DFT results

Ba2MgMoO6 (space group Fm-3m) by DFT-PBEsol -> longitudinal speed of sound in a polycrystal 6.243 km/s, transverse speed of sound in a polycrystal 3.609 km/s, elastic Debye temperature 506.8 K
ordered CsRu2As0.5P1.5 (space group Amm2, no. 38) by DFT-PBEsol -> longitudinal speed of sound in a polycrystal 3.822 km/s, transverse speed of sound in a polycrystal 2.220 km/s, elastic Debye temperature 259.8 K